First-principles data

At the PBEsol level, BaCu2In (P63/mmc) shows an average volume per atom of 24.1 Å³ per atom.
At the MACE-MPA-0 (machine-learned potential) level, Co2Ni5Pt3Cu6 (P1) shows an average volume per atom of 12.4 Å³ per atom.